First-principles data

rev-vdW-DF2 gives SiIOC(CH3)(CHC(CH3)(O)) adsorbed on Si-terminated CoSi2(111) a r_max(C–O), adsorbate-internal bonds of 1.45 angstrom, an O-Si bond length of the adsorbed species of 1.66 angstrom and a Si-I bond length of the adsorbed species of 2.48 angstrom.